Rb8Rh3O8 (C2/m)
functional: r2SCAN+rVV10
orbital-resolved DOS at EF for Rh 4d (eV⁻¹ per Rh atom): 1.94
orbital-resolved DOS at EF for O 2p (eV⁻¹ per O atom): 0.65

intermetallic LaCuZn3 (#63)
functional: DFT-r2SCAN
E_form: -0.30 eV per atom